Calculated properties

When gaseous GaH(NMe2)2 (name: bis(dimethylamido)hydridogallium) is calculated with ωB97X-D3(BJ), the distance from central Ga to ligand H is 1.559 Å, the distance from central Ga to ligand N is 1.824 Å, the ∠H–Ga–N is 119 degrees and the nitrogen–gallium–nitrogen angle is 122 degrees.
We ran LAK on r²SCAN geometries on an O atom (bonded to 4 In; to 3 In without the defect; 3.87 Å from the defect) at an O vacancy (charge +2; the missing O was bonded to 2 In and 1 Zn; nearest metals In at 2.1 Å, Zn at 2.2 Å, In at 2.6 Å, In at 3.3 Å and In at 3.4 Å) in a-In–Ga–Zn–O with cation ratio In:Ga:Zn = 10:1:1 (remark: such values missed their lab check; a learned potential made the glass) and found that its NQCC C_Q for ¹⁷O is 3.51 MHz.
We ran RPBE//rev-vdW-DF2 on CCHCHCHC* → CHCHC* + CHC* on Rh(211) and found that its reaction barrier measured from the adsorbed reactant is 1.22 eV.
We ran RPBE on Fe diffusion along the Σ5 (210)[001] symmetric tilt grain boundary in fcc Cu (remark: the same calculation in r2SCAN missed its lab check) and found that its relative energy of substitutional Fe, referenced to the most stable Fe state there is 0.00 eV, its energy of the Fe_Cu–v_Cu pair above the most favourable Fe configuration there is 0.34 eV and its ΔE of the Fe interstitial or interstitialcy vs. the most stable Fe configuration there is 0.23 eV.
When O_i in a TiN(001)/a-SiO2/TiN(001) stack with 1.7 extra O atoms/nm² (interface #1, 2.0 Å from the electrode's outermost atomic layer, 8.6×10¹³/cm²) is calculated with HSE06 (remark: one site in one model; not checked against measurements), the E_form (EF = electrode Fermi level, μ referenced to molecular O2) is -3.89 eV.
When germanium (space group Fd-3m) with a substitutional aluminum concentration of 1.4×10²¹ atoms/cm³ (3.12 at.%) (non-SOC calculation, ordered array of neutral impurities, host at its undoped r2SCAN lattice constants, conduction band edge defined at L) is calculated with HSE06 on r²SCAN geometries (remark: not checked against measurements; the band edge that is followed isn't the host's outermost in this method), the calculated undoped host band gap is 0.733 eV.
When a Sn substitutional on Si complexed with a vacant O site (Sn_Si–Vac_O) in low quartz (silicon(IV) oxide) (charge +1, spin 1/2, about C1 symmetry, nucleus: O with 2 Si at 1.62 to 1.63 Å, 3.35 Å from the atom with the most spin) is calculated with r²SCAN on HSE06 geometries (remark: this charge is never the stable one), the e²qQ/h for ¹⁷O is -5.03 MHz and the Voronoi spin population of the atom is 0.016 electrons.
We ran rev-vdW-DF2 on PH* → H* + P* on Si-terminated CoSi2(111) (remark: this method missed its lab check) and found that its reaction barrier measured from the adsorbed reactant is 0.62 eV.
We ran LDA on r²SCAN+rVV10 geometries on a free-standing (001) film of 6 cation layers cut from monoclinic (P21/c) HfO2 (with 1 NH3 taken up on each face per 26 Å² cell) (remark: not checked against measurements) and found that its γ_surf (mean of both faces, relative to the crystal and free NH3 at 0 K) is 0.72 J/m^2, its E_rel w.r.t. monoclinic P21/c bulk and NH3(g) at 0 K is 196.3 meV per cation and its binding energy per adsorbed NH3 relative to the pristine film (negative for favorable binding) is -2.094 eV.
When V_OH defect (one H inside an O vacancy) in a-In-Ga-Zn-O with In:Ga:Zn = 3:1:1 (EF − E_CBM = 0, vs. ½O2 and ½H2) is calculated with r2SCAN (remark: a learned potential made the glass; not checked against measurements; some of its traps are shallow in r2SCAN, and may ionise in a larger cell), the formation energy spread (1σ) over sites at charge -1 is 0.66 eV.
When a Ni interstitial (Ni_i) in β-gallium sesquioxide (lowest-energy structure on the migration pathway) is calculated with HSE06 (remark: a rival form or path lies close; the supercell may bias an open shell's anisotropy; not checked against measurements), the lowest eigenvalue of the elastic dipole tensor in charge state +2, with the Fermi level at the VBM (positive for lattice expansion) is 12.4 eV, the P2 (principal elastic dipole components ordered P1 ≤ P2 ≤ P3, positive = expansive), q = +2, EF = E_VBM is 18.7 eV and the most positive principal value of the elastic dipole tensor for charge state +2, Fermi level pinned at the VBM (positive for an expansive defect) is 20.3 eV.
When the gas-phase dissociative ionization e⁻ + WPhF5 → WF5⁺ + Ph + 2 e⁻ is calculated with ωB97M-V//ωB97X-D3(BJ) (remark: not checked against measurements), the thermodynamic threshold energy at 0 K is 11.56 eV.
We ran PBEsol on La–Gd co-doped polar o-phase HfO2 (Pca2_1) with La on 3.12% and Gd on 3.12% of cation sites, compensated by vacancies on 1.56% of O sites (zero external stress, one special quasi-random Hf30LaGdO63 cell, domain-wall-free switching with interchange of the spacer and polar layers) (remark: the same calculation in r2SCAN+rVV10 missed its lab check; another path to the same state is lower; real films switch at far lower fields) and found that its forward intrinsic coercive field (maximum-slope estimate from the switching path) is 16.1 MV/cm and its homogeneous-switching coercive field from the path's steepest slope, backward is 13.9 MV/cm.
We ran LDA on yttrium-substituted HfO2 in the ferroelectric o-phase (Pca21) with a cation doping level of 6.25%, a compensating vacancy concentration of 1.56% of O sites and sequential dopant filling of adjacent (001) cation layers (fully relaxed Hf30Y2O63 supercell) (remark: not checked against measurements) and found that its calculated band gap (counting any defect levels) is 3.27 eV.
We ran r2SCAN on an O vacancy with added S near the interface of amorphous Al2O3 on amorphous InGaZnO4 (0.7 Å into the amorphous InGaZnO4 from interface 2) (remark: one site in one model; a metastable level in HSE06; the glass itself may hold the carrier; a nearby site is lower; a lower state of another sort isn't counted; includes a wider rearrangement of the stack; an unsure charge correction; the same calculation in HSE06 missed its lab check) and found that its trap energy ET − EV for the +3/+2 transition, with respect to the a-InGaZnO4 valence band is 0.49 eV.
We ran r²SCAN+rVV10 on wurtzite-structure GaN with 16.7% of its cation sites occupied by La ((0001) film, εxx = εyy = +3%, single SQS cell (Ga40La8N48)) (remark: not checked against measurements) and found that its kt2 (electromechanical coupling) is 4.5 %.
We ran PBEsol + defect scattering theory on a Cl interstitial (Cl_i) in dinickel silicide (Ni2Si) (Pnma) (remark: not checked against measurements) and found that its direction-averaged residual resistivity per atomic percent in the dilute limit is 34.1 μΩ cm per at.%.
We ran optB88-vdW//rev-vdW-DF2 on NiCp adsorbed on Al/Ni-terminated NiAl(110) precovered with 1.8 Ni(Cp) per nm² (surface cell area 1.64 nm²) (remark: the same calculation in rev-vdW-DF2 missed its lab check on clean surfaces) and found that its formation energy referenced to solid Ni and gas-phase CH4 and H2 is 4.97 eV.
We ran RPBE//rev-vdW-DF2 on the reaction SiHCl3* → SiHCl2* + Cl* on Si-terminated IrSi(011) (axes b < a < c) (remark: not checked against measurements) and found that its energy of reaction with all species adsorbed separately is -1.50 eV.
We ran r²SCAN with HSE06 band edges on a Sr substitutional on Ga (Sr_Ga) in gallium monoarsenide (GaAs) (remark: a further charge may be stable; this method missed its lab check) and found that its upper limit of the stable charge-state range is 0.00 e and its lowest charge state that is stable is -1 e.
When a Mg substitutional on Hf (Mg_Hf) in hafnium zirconate (HfZrO4) (Pc) (spin state with total moment 1 μB for defect charge -1 and 0 μB for defect charge -2) is calculated with HISS + one-dimensional multiphonon theory with HSE06 coupling (remark: one charge is never the lowest (negative U); the host also self-traps holes; from an extrapolated curve; near or past the s-wave limit, so it only shows fast capture; such values missed their lab check badly, and real capture can be far faster), the hole capture cross-section σp at room temperature via direct multiphonon emission, defect charge q = -2 before capture is 7.7e-13 cm².
We ran HSE06 on an In atom (bonded to 4 O at 2.14 to 2.29 Å and 1 Zn at 2.60 Å; 2.2 Å from the defect's centre; 4.6 Å into the amorphous In3GaZn2O8 from the interface) at an O vacancy (charge 0; 2.8 Å into the amorphous In3GaZn2O8 from the interface) in a stack of amorphous Al2O3 on amorphous In3GaZn2O8 (remark: one small model of the interface; includes a wider rearrangement of the stack) and found that its ground-state intrinsic atomic orbital charge q_IAO of In is 0.55 e.
When single Ca atom on unsupported 1H-phase MoS2 monolayer with a Mo vacancy and three of the S atoms bonded to it also missing, cut from the upper face is calculated with rev-vdW-DF2 on r²SCAN+rVV10 geometries (remark: the same calculation in r2SCAN+rVV10 missed its lab check), the binding strength at the deepest site, measured from the isolated atom (positive if bound) is 3.87 eV, the transition-state energy for penetration relative to the free atom is -2.63 eV, the energy at the global minimum site vs. adatom on the pristine sheet is -2.52 eV and the relative energy of the pass-through transition state (zero: adatom on pristine sheet) is -1.28 eV.
When diffusion of the Ni self-interstitial along the coincidence interface of NiAl(110) with Ru(0001) (domain matching at 8:15 surface unit cells, 30° twist, Ru carrying strains of -0.2% and -2.2%) is calculated with PBEsol (remark: the same calculation in r2SCAN missed its lab check; an idealized interface; a path might leave an antisite behind), the activation energy for migration along [001] is 1.10 eV.
We ran r²SCAN on r²SCAN+rVV10 geometries on a surface Ru atom (bonded to H and 9 Ru, and to C and Si of the adsorbate; 0.1 Å above the adsorbate-free surface's top heavy atom) beside reacted SiMe3(OEt) (split into C4H11OSi (on Ru) and CH3 (on Ru)) on bare Ru(0001) (coverage 0.99 per nm²) (remark: other products may be lower) and found that its ground-state partial charge on Ru from Bader analysis is 0.03 e and its QTAIM charge of Ru in the presence of the core hole, including the hole's charge is -0.23 e.
We ran rev-vdW-DF2 on a 6-layer stack of BN in Ab Bc Ab Bc Ab Bc stacking (stacking order: bottom → top, anions: uppercase) (remark: not checked against measurements) and found that its calculated band gap is 4.29 eV.
When a single vacancy complexed with a F interstitial (Vac_Si–F_i) in elemental silicon (Si) (spin state with total moment 1 μB for defect charge 0 and 2 μB for defect charge -1) is calculated with HSE06 (remark: the spin is unsure; such energies were too low in their lab check), the E_opt (vertical), electron photoionization to the conduction band from charge -1 is 0.37 eV and the Eem for hole capture at q = -1 (vertical, if radiative) is 0.77 eV.
When a F substitutional on O (F_O) in rhombohedral barium metatitanate is calculated with r2SCAN, the fluorine Bader net charge at a total defect charge of +1 is -0.84 e.
When HF attack on Ga(OH)2(H2O)–OIn(OH)2(H2O) with rupture of the Ga–O bond in aqueous solution (molecular model of indium, gallium, zinc or tin oxides such as IGZO or ITO) (explicit solvation by 3 further H2O, 1 mol dm⁻³ etchant, mechanism in which the metal first coordinates the new ligand) is calculated with LC-ωPBE-D3(BJ)/SMD//B3LYP-D4 (remark: this method missed its lab check; includes the metal's uptake of water; the metal may hold too few waters; forms with a further bridge, which can be much lower, were left out), the relative Gibbs energy of the pre-reactive complex (25 °C, separated reactants as zero) is -65.4 kJ mol⁻¹, the Gibbs free energy change at 25 °C from the separated reactants to transition state 1 (Ga-F bond-forming step) is -34.9 kJ mol⁻¹, the relative free energy of the pre-cleavage intermediate carrying a new non-aqua ligand on the metal (25 °C, sum of isolated reactants set to zero) is -58.8 kJ mol⁻¹, the Gibbs free energy change ΔG on going from the separated reactants to the second TS (Ga–O scission) at 25 °C is -33.5 kJ mol⁻¹ and the product-complex free energy at 25 °C, referenced to the free reactants is -46.2 kJ mol⁻¹.
We ran r²SCAN+rVV10 on a surface Co atom (bonded to 9 Co, and to 2 F of the adsorbate; 0.2 Å above the adsorbate-free surface's top heavy atom; one of 2 alike) beside the adsorbed product of the step MoF6 → MoF5* + F* on bare Co(0001) slab (at a coverage of 1.19/nm²) (remark: the product may have lower forms) and found that its shortest Co–Co bond is 2.44 Å, its d_max(Co–Co) is 2.57 Å, its minimum Co–F bond distance to the adsorbed species is 2.03 Å and its longest Co–F bond length to the adsorbate is 2.20 Å.
When an In atom (bonded to 5 O; to 6 O without the defect; 2.41 Å from the defect) at interstitial H (charge -1; as a hydroxyl; nearest metals Ga at 2.3 Å, In at 2.4 Å, Ga at 2.4 Å, Ga at 2.6 Å and In at 3.0 Å) in amorphous form of InGaZnO4 is calculated with HSE06 on r²SCAN geometries (remark: such values missed their lab check, which had only other elements; a learned potential made the glass; metals trap two of the electrons, and in HSE06 such forms are almost never as stable as charge +1; includes a lasting rearrangement of the glass), the C_Q (e²qQ/h) of ¹¹⁵In is 181 MHz.
We ran RPBE + transition-state theory with r²SCAN vibrations on palladium monosilicide (PdSi) (Pnma) (Si-rich by 0.2 at.%) (remark: the same calculation in r2SCAN missed its lab check on diffusion in compounds; a lower path may exist) and found that its diffusion activation energy Q in the b direction at 300 °C for net transport of entire formula units (not tracer diffusion) is 1.49 eV, its log10[Df.u. (cm² s⁻¹)] for net mass transport, not tracer diffusion, at 100 °C, ∥ b is -24.9, its log10[Df.u. (cm² s⁻¹)] for net mass transport, not tracer diffusion, at 300 °C, ∥ b is -17.8 and its log10[Df.u. (cm² s⁻¹)] for net mass transport, not tracer diffusion, at 400 °C, ∥ b is -15.8.